Crystal; Case; Method; Remark; min. Ge-Si bond distance [Å]; Maximum bond distance r_max(Ge–Si) [Å]; Length of the Ge–Ge bond [Å]; d(Ge–Al_ads) [Å]
pristine Si₀.₅Ge₀.₅(100) with buckled dimers in a p(2×2) arrangement; "surface Ge atom (bonded to 2 Si and Ge, and to Al of the adsorbate; 0.4 Å below the adsorbate-free surface's top heavy atom) beside reacted AlMe2Cl (split into CH3AlCl (on Ge and Si) and CH3 (on Si)), coverage 0.82 per nm²"; r2SCAN+rVV10; "one random arrangement of the alloy; other products may be lower"; 2.46; 2.49; 2.46; 2.40